First-principles data

DFT (r2SCAN) gives B2Er3Ni7(0001) (P63/mmc, hexagonal) (remark: on (0001), nearest to Ni) a CH4 dissociated-state energy with the fragments next to each other (r2SCAN meta-GGA) of -1.17 eV.

DFT (r2SCAN) predicts that the (210) surface of TbIrGa (Pnma) (remark: on (210), nearest to Ir) has a CH4 dissociated-state energy with the fragments next to each other (r2SCAN meta-GGA) of 0.02 eV.

DFT (r2SCAN) predicts that C4Hf4NTa(0 0 1) (I4/m, tetragonal) (remark: on (001), nearest to C and Hf) has a CH4 dissociated-state energy with the fragments next to each other (r2SCAN meta-GGA) of 0.67 eV.

DFT (r2SCAN) gives Al2MgN4Si(1 0 1) (P21, monoclinic) (remark: on (101), C next to Al, H to N) a CH4 dissociated-state energy with the fragments next to each other (r2SCAN meta-GGA) of -1.58 eV.

DFT (r2SCAN) predicts that the (100) surface of ScCo2Si2 (I4/mmm) (remark: on (100), C next to Co and Sc, H to Co and Si) has a CH4 dissociated-state energy with the fragments next to each other (r2SCAN meta-GGA) of -0.70 eV.

DFT (r2SCAN) gives perovskite O3TiY(0 1 0) (Pnma, orthorhombic) (remark: on (010), C next to Ti and Y, H to O) a CH4 dissociated-state energy with the fragments next to each other (r2SCAN meta-GGA) of 0.26 eV.

DFT (r2SCAN) gives the (010) surface of LaRu (Cmcm) (remark: on (010), C next to La, H to Ru) a CH4 dissociated-state energy with the fragments next to each other (r2SCAN meta-GGA) of -0.52 eV.

DFT (r2SCAN) predicts that Ba2N2Zn(1 1 0) (I4/mmm, tetragonal) (remark: on (110), C next to Ba, H to N) has a CH4 dissociated-state energy with the fragments next to each other (r2SCAN meta-GGA) of 0.28 eV.